1. orthorhombic Ga₂Al₃N₃As₂ (Imm2): HSE06 hybrid DFT (remark: doubtful: it includes the strain energy of another functional's geometry) heat of formation -0.54 eV per atom